DFT results

A neutral Se interstitial in Cd4HgS2Se3 (space group Cm) (30-atom cell, from the pure elements) was studied in DFT-PBEsol, where its formation energy equals 1.5 eV.
Within r²SCAN+SOC, a neutral N interstitial defect (N_{i}) in BaAgZn2 (space group R-3m, rhombohedral) (32-atom supercell, referenced to the pure elements) is found to have a formation energy of -0.5 eV.
A neutral O interstitial defect (O_{i}) in Cd6ZnTe7 (space group R3m, rhombohedral) (42-atom supercell, referenced to the pure elements) was studied in DFT-r2SCAN, where its formation energy equals -0.7 eV.
Within OFR2, a neutral N interstitial defect (N_{i}) in Mg7Au (space group Fm-3m, cubic) (64-site supercell, μ_Au at the Au-rich limit) (remark: doubtful: it includes the strain energy of another functional's geometry) is found to have a formation energy of -1.7 eV.
Neutral Fe on the Sc site (Fe_{Sc}) in Sc2HfFe9 (space group R-3m, rhombohedral) (36-atom supercell, referenced to the pure elements) was studied in DFT-PBEsol, where its formation energy equals 1.5 eV.
Within DFT-r2SCAN, a neutral Au monovacancy (V_{Au}) (site 2 of 3) in Sr2Au4AlSn3 (space group P-4m2, tetragonal) (30-atom supercell, referenced to the pure elements) is found to have a formation energy of 0.9 eV.
Within PET-OMat-S (machine-learned potential), a neutral Ir monovacancy (V_{Ir}) (11-fold site) in HfIr6Si4 (space group P-6m2, hexagonal) (33-atom supercell, referenced to the pure elements) is found to have a formation energy of 1.5 eV.
Within DFT-HSE06, a neutral C monovacancy (v_{C}) (site 2 of 3) in Ti3V2C5 (space group C2/m, monoclinic) (30-atom supercell, referenced to the pure elements) (remark: doubtful: it includes the strain energy of another functional's geometry) is found to have a formation energy of 0.0 eV.